First-principles data

According to DFT-LDA, a Ti$_{2}$NbN$_{3}$(10-10) slab (P-3m1) (t$_{film}$ = 10.4 Å) has a density of states within about 0.2 eV of the Fermi level of 0.445 states/eV per atom.
At the DFT-LDA level, a sheet of HfZrS3Te (Cm) (1 layer) shows a density of states within about 0.2 eV of the Fermi level of 0.133 states/eV per atom.
At the DFT (PBE) level, a (100)-oriented film of Ni$_{2}$GeSi (≈9 Å thick, Ge → Ti substitution at the outermost Ge sites) shows a density of states within about 0.2 eV of the Fermi level of 0.510 states/eV per atom.
According to DFT-LDA, HfTiS2Se2 (Pm) (remark: doubtful) has a density of states within about 0.2 eV of the Fermi level of 0.155 states/eV per atom.
At the DFT (PBEsol) level, a HfTa$_{2}$Si$_{6}$(0 0 1) slab (C222) (t$_{film}$ = 13.3 Å) shows a density of states within about 0.2 eV of the Fermi level of 0.443 states/eV per atom.
According to DFT (PBE), VCoCu (I4mm) (remark: doubtful) has a density of states within about 0.2 eV of the Fermi level of 0.607 states/eV per atom and a spin polarisation near the Fermi level of 15.38 %.
According to DFT-LDA, the (10-10) surface of vanadium mononitride (VN) (P6$_{3}$/mmc) (t$_{film}$ = 9.5 Å) has a density of states within about 0.2 eV of the Fermi level of 0.617 states/eV per atom.
At the DFT (PBEsol) level, a CaMn$_{2}$Ge$_{2}$(1 0 0) slab (I4/mmm) (t$_{film}$ = 7.9 Å) shows a density of states within about 0.2 eV of the Fermi level of 0.575 states/eV per atom, a spin polarisation near the Fermi level of -31.33 % and a largest spin moment on one atom of 2.815 μB.
According to DFT (PBE), Au$_{2}$Cu$_{5}$ (C2/m) has a density of states within about 0.2 eV of the Fermi level of 0.277 states/eV per atom.
At the DFT (PBE) level, a Pt$_{2}$SSe$_{2}$Te(0 1 0) slab (Cm) (t$_{film}$ = 5.7 Å) shows a density of states within about 0.2 eV of the Fermi level of 0.409 states/eV per atom.
According to DFT (PBEsol), a ZrTiN$_{2}$(11-20) slab (R-3m) (t$_{film}$ = 9.4 Å) (remark: doubtful) has a density of states within about 0.2 eV of the Fermi level of 0.359 states/eV per atom.
According to RPBE, a (001)-oriented film of gold (Au) (film thickness ~10 Å) has a density of states within about 0.2 eV of the Fermi level of 0.311 states/eV per atom.
According to DFT-LDA, a Fe$_{3}$CoPtNi(11-20) slab (P3m1) (t$_{film}$ = 4.0 Å) has a density of states within about 0.2 eV of the Fermi level of 0.986 states/eV per atom and a largest spin moment on one atom of 2.916 μB.
At the r2SCAN+rVV10 level, a rutile osmium dioxide(1 0 0) slab (t$_{film}$ = 4.5 Å) shows a density of states within about 0.2 eV of the Fermi level of 0.814 states/eV per atom.
According to DFT (PBEsol), TiTaRu$_{2}$ (P4/mmm) has a density of states within about 0.2 eV of the Fermi level of 0.857 states/eV per atom and a mean Fermi velocity of 3.083 10⁵ m/s.
According to DFT (PBE), a WGeSi(0 0 1) slab (C2/m) (t$_{film}$ = 18.3 Å) has a density of states within about 0.2 eV of the Fermi level of 0.374 states/eV per atom.